## Rh [Fm-3m, no. 225], decohesion at a (111) layer of cobalt atoms substituting for rhodium, 4.0 Co atoms/nm² (1 per 4 primitive surface cells), charge-neutral supercell, cleaved between atomic layers 2.19 Å apart
RPBE on rescaled r2SCAN geometries results
remark: not checked against measurements
W_sep(with Co) − W_sep(pure) per Co atom for rigid cleavage: 0.04 eV
rigid-block cohesive strength estimated at the separation of maximum traction in r2SCAN: 29.4 GPa
relative shift of the maximum traction from the pure-crystal value, estimated at the opening of maximum traction in r2SCAN: -1.3 %